First-principles data

We ran r²SCAN on MoZn7Ge8As12P4 (space group P1) and found that its atomic volume is 22.0 Å³/atom.
When Ag2ZnSiSeS3 (space group #8) is calculated with r²SCAN, the D_calc is 4.67 g/cm3, the formation energy with respect to competing phases is 46 meV per atom and the atomization energy per atom is 3.45 eV atom⁻¹.
When Pd5Au7 (space group #12) is calculated with r²SCAN, the net magnetic moment μ is 0.00 Bohr magnetons per atom.
We ran r²SCAN on LiCuMnO4 (space group Imma) and found that its D_calc is 4.64 g/cm3, its formation energy with respect to competing phases is -4 meV per atom and its atomization energy per atom is 4.50 eV atom⁻¹.
When V12CuGe3 (space group #47) is calculated with PBEsol, the formation energy from the elements is -0.27 eV atom⁻¹.
We ran r²SCAN on Co10GaB3 (space group Fm-3m) and found that its atomic volume is 9.9 Å³/atom.
When Gd2Rh2Pb (space group Immm) is calculated with r2SCAN+rVV10, the atomic volume is 21.8 Å³/atom.
We ran HSE06 on inverse spinel Zn2SnO4 (space group #74) and found that its theoretical minimum direct band gap is 2.82 eV.
We ran r²SCAN on Pd4CdSi2 (space group P42/mnm) and found that its formation energy from the elements is -0.47 eV atom⁻¹.
When ZrFe2P12 (space group #15) is calculated with r2SCAN+rVV10, the theoretical minimum direct band gap is 0.27 eV.
We ran r²SCAN on IrSb (space group #194) and found that its elastic shear modulus is 68 GPa and its E is 182 GPa.
When Bi16Sc15NbO48 (space group P1) is calculated with r²SCAN, the theoretical band gap E_g is 0.87 eV.